DFT results

At the r2SCAN level, a neutral Ni-on-Ag antisite in AgNi2IO6 (space group R3) (40-atom cell) shows a calculated HOMO-LUMO gap of 0.000 eV.

According to WC, SnCd$_{2}$HgSe$_{4}$ (tin cadmium mercury selenide) (space group #82) has an effective mass of electrons of 0.28 m₀.

According to r2SCAN+D3(BJ), the (001) surface of In$_{2}$HfO$_{5}$ (indium hafnium oxide) (space group #63) (slab thickness = 5.4 Å) has an E$_{vac}$ − E$_{CBM}$ of 3.7 eV.

At the HSE06 level, a film, in (001) orientation, of intermetallic Ir$_{6}$NiGa$_{5}$ (slab thickness ca. 13 Å, Miller indices {110} in the underlying cubic lattice, In substitution at the outermost Ga positions) (remark: doubtful) shows a WF of 4.7 eV.

At the PET-OMat-S (machine-learned potential) level, an Y$_\text{Ta}$ center in Ta$_{2}$GaC MAX phase (site fraction 1/16) shows a substitutional energy of 0.3 eV.

At the HSE06 level, the intermetallic Mg$_{6}$In$_{2}$Ga(10$\bar{1}$0) surface (space group #189) (slab thickness = 20.8 Å) shows a WF of 3.9 eV.

At the r2SCAN level, intermetallic Ru$_{2}$Co$_{3}$ (space group #156) shows a mean density of states in a window of roughly ±0.4 eV centred on E$_{F}$ of 0.950 states/eV per atom, a spin polarization near E$_{F}$ of -35.73 % and a maximum local spin moment of 1.924 μ_B.

According to HSE06, the (110) surface of PbClBr (space group Pnma) (7.8 Å film) has a calculated min. direct gap of 4.277 eV.

At the revTPSS level, SiTe2 (space group P41212) (remark: doubtful: it includes the strain energy of another functional's geometry) shows a ΔE$_{f}$ of 0.0 eV per atom.

At the PBEsol level, the intermetallic IrPt(10$\bar{1}$1) surface (space group #166) (slab thickness = 7.1 Å) shows a WF of 5.6 eV.

At the r2SCAN level, a neutral Ga interstitial in In6GaSb7 (space group P1) (28-atom cell) shows a calculated widest band gap in the vicinity of the Fermi level of 0.201 eV and a calculated HOMO-LUMO gap of 0.000 eV.

According to LDA, Zn substituting for Cu in L10 AuCu (space group P4/mmm) (1 in 16) has a mean density of states in a window of roughly ±0.4 eV centred on E$_{F}$ of 0.294 states/eV per atom.

According to r2SCAN, the (110) surface of Mg5ZnGa4 (space group P4/mmm) (4.7 Å film) has a mean density of states in a window of roughly ±0.2 eV centred on E$_{F}$ of 0.326 states/eV per atom.

According to r2SCAN, Hf$_{2}$Ni$_{2}$GaSb (hafnium nickel gallium antimonide) (space group #122) has a ΔE$_{f}$ of -0.7 eV per atom.

According to PBEsol, the (0001) surface of Pd$_{3}$NiSb$_{8}$ (palladium nickel antimonide) (space group #148) (slab thickness = 3.7 Å) (remark: doubtful) has a WF of 4.3 eV.

At the r2SCAN level, BeGeP$_{2}$ (space group #43) shows an average volume per atom of 17 A^3/atom.